crystal  space group  case  functional  remark  result
reactant-side complex (MoCl₅ + SiH₃OH → Mo(OSiH₃)Cl₄ + HCl, gas phase)  -  doublet; second reactant: a molecular model of a lone silanol, in its smallest model; surface modeled: silica  ωB97X-D3(BJ)  -  entropy at 298 K and 1 bar relative to the separated reactants -164.0 J/(mol K); total Hirshfeld charge on the first reactant's atoms -0.11 e; net spin population on the first reactant's atoms 1.00
bare Cu(111)  -  surface Cu atom (bonded to H and 9 Cu; 0.1 Å above the adsorbate-free surface's top heavy atom; one of 3 alike) beside the adsorbed product of the step Et* → CH2=CH2* + H* (earlier: Et is adsorbed alone), coverage 1.14 per nm²  r²SCAN on r²SCAN+rVV10 geometries  the product may have lower forms  Bader charge of Cu (ground state) 0.07 e; Bader charge of Cu (with the core hole, counting its charge) 0.55 e
a-InGaZnO (In:Ga:Zn = 3:2:1)  -  O atom (bonded to 2 In, 1 Ga and 1 Zn; 3.73 Å from the defect) at an O vacancy holding two H (charge 0; as two H on metals; the missing O was bonded to 2 In and 2 Ga; nearest metals Ga at 1.6 Å, Ga at 1.9 Å, In at 2.9 Å, In at 3.4 Å and In at 3.5 Å)  HSE06 on r²SCAN geometries  such values missed their lab check; a learned potential made the glass; includes a lasting rearrangement of the glass  quadrupole coupling C_Q of ¹⁷O -1.89 MHz
amorphous In-Ga-Zn oxide (In:Ga:Zn = 1:2:1)  -  O atom (bonded to 1 In and 2 Ga; 2.98 Å from the defect) at an O vacancy (charge +2; the missing O was bonded to 2 In, 1 Ga and 1 Zn; nearest metals Ga at 2.1 Å, In at 2.3 Å, Zn at 2.6 Å, In at 3.1 Å and Zn at 3.3 Å)  r2SCAN  such values missed their lab check; a learned potential made the glass  quadrupole coupling C_Q of ¹⁷O 5.66 MHz; field-gradient asymmetry η 0.45
(101)-oriented alpha-cristobalite SiO₂ with a silanol number of 4.9 OH/nm2 (all single silanols)  -  reaction O-H* + AlMe2Cl → O-AlMe2* + HCl (first ligand exchange), 1.63 nm² supercell  HSE06-D3(BJ)//r²SCAN+rVV10  r2SCAN+rVV10 missed its lab check on barriers  activation barrier (largest rise from a minimum to a saddle) 0.69 eV; transition-state energy (relative to the separated reactants) -0.78 eV; reverse barrier (from an intermediate) 0.57 eV; overall barrier (largest rise from any state to a later one, desorption included) 0.72 eV
HZO  P2₁, no. 4  Ta_{Hf} defect, ordered alloy, chemical potentials referenced to the elemental phases  HSE06  an unsure finite-size correction; a hybrid suits this metal reservoir poorly; not checked against measurements  formation energy with Fermi level at valence band top (charge -5) 29.52 eV
amorphous In-Ga oxide (In:Ga = 3:1)  -  O atom (bonded to 3 In; 3.56 Å from the defect) at interstitial H (charge -1; as H on metal; nearest metals In at 1.8 Å, In at 2.0 Å, Ga at 2.9 Å, In at 3.1 Å and In at 3.3 Å)  HSE06 on r²SCAN geometries  such values missed their lab check; a learned potential made the glass; usually not the lowest form at this charge  quadrupole coupling C_Q of ¹⁷O 6.17 MHz
gas-phase dissociation SbCl2(OiPr) → SbCl(OiPr) + Cl  -  -  CCSD(T)//ωB97X-D3(BJ)  not checked against measurements  bond dissociation energy at 0 K 3.57 eV